Simulation summary

Si0.5Ge0.5(100) p(2×2) buckled-dimer surface with 8.2 Cl atoms nm⁻² adsorbed on the initially clean surface, removal of one surface atom as SiCl4(g), periodic surface cell, 1.23 nm² in area by HSE06//r2SCAN+rVV10 (remark: not checked against measurements; a rebuilt layer, which a real surface needn't reach; an upper bound; one random arrangement of the alloy) → lowest removal energy found among the sites, with any ligands supplied by the surface 1.96 eV
HBr-adsorbed a-InGaZnO4 (6.0 HBr/nm², initially bare surface), removal of one surface atom as GaBr3(g), periodic surface cell, 1.16 nm² in area by HSE06//r2SCAN+rVV10 (remark: not checked against measurements; a rebuilt layer, which a real surface needn't reach; an upper bound; one patch of a glass that a learned potential made) → lowest removal energy found among the sites, with any ligands supplied by the surface 1.89 eV
F-covered AlN(0001) having three F atoms for each four uppermost Al, at an adsorbed HF coverage of 4.0 nm⁻², removal of one surface atom as NH3(g), periodic surface cell, 1.00 nm² in area by RPBE//r2SCAN+rVV10 (remark: not checked against measurements; a rebuilt layer, which a real surface needn't reach; an upper bound; the polar slab has an unscreened field) → lowest removal energy found among the sites, with any ligands supplied by the surface 1.87 eV
initially clean GaAs(110) after adsorption of 8.9 O atoms per nm², removal of one surface atom as Ga(g), periodic surface cell, 1.35 nm² in area by rev-vdW-DF2//r2SCAN+rVV10 (remark: not checked against measurements; a rebuilt layer, which a real surface needn't reach; an upper bound) → lowest removal energy found among the sites, with any ligands supplied by the surface 4.65 eV
initially bare 4H-SiC(11-20) after adsorption of 29.8 O per nm², removal of one surface atom as Si(g), periodic surface cell, 1.07 nm² in area by RPBE//r2SCAN+rVV10 (remark: not checked against measurements; a rebuilt layer, which a real surface needn't reach; an upper bound) → lowest removal energy found among the sites, with any ligands supplied by the surface 11.08 eV
initially bare monoclinic WO3(001), after adsorbing 1.8 HCl per nm², removal of one surface atom as WO2Cl2(g), 1.08 nm² cell by r2SCAN+rVV10 (remark: not checked against measurements; an upper bound) → lowest removal energy found among the sites, with any ligands supplied by the surface 4.45 eV
TaN(100) slab (cubic polymorph), initially bare, with O surface coverage of 7.8 atoms per square nanometre, removal of one surface atom as NO(g), periodic surface cell, 0.77 nm² in area by rev-vdW-DF2//r2SCAN+rVV10 (remark: not checked against measurements; a rebuilt layer, which a real surface needn't reach; an upper bound; r2SCAN+rVV10's magnetism here may be an artefact; the starting surface has a lower form) → lowest removal energy found among the sites, with any ligands supplied by the surface 9.06 eV
formerly bare GaN(10-10) after exchanging 4.1 N per nm² for F at 3 F per N, removal of one surface atom as GaF3(g), periodic surface cell, 0.99 nm² in area by HSE06//r2SCAN+rVV10 (remark: not checked against measurements; an upper bound) → lowest removal energy found among the sites, with any ligands supplied by the surface 2.28 eV
Cl-passivated Ge(100)-(2×1), one Cl per dimer atom, with 18.8 O per nm² adsorbed, removal of one surface atom as GeO(g), periodic surface cell, 1.28 nm² in area by r2SCAN+rVV10 (remark: not checked against measurements; a rebuilt layer, which a real surface needn't reach; an upper bound) → lowest removal energy found among the sites, with any ligands supplied by the surface 2.52 eV
initially pristine α-quartz SiO2(0001) siloxane surface in which 3.5 oxygen atoms per nm² have each been exchanged for 2 F, removal of one surface atom as SiF4(g), periodic surface cell, 1.44 nm² in area by RPBE//r2SCAN+rVV10 (remark: not checked against measurements; a rebuilt layer, which a real surface needn't reach; an upper bound) → lowest removal energy found among the sites, with any ligands supplied by the surface 3.34 eV
H adsorbed on clean Au(100), coverage 11.9 nm⁻², removal of one surface atom as AuH(g), periodic surface cell, 1.34 nm² in area by RPBE//r2SCAN+rVV10 (remark: not checked against measurements; an upper bound) → lowest removal energy found among the sites, with any ligands supplied by the surface 1.26 eV
Cl adsorbed on clean Pd(111), coverage 3.8 nm⁻², removal of one surface atom as Pd(g), periodic surface cell, 0.79 nm² in area by r2SCAN+rVV10 (remark: not checked against measurements; an upper bound; its electronic state is in doubt; r2SCAN+rVV10's magnetism here may be an artefact) → lowest removal energy found among the sites, with any ligands supplied by the surface 5.26 eV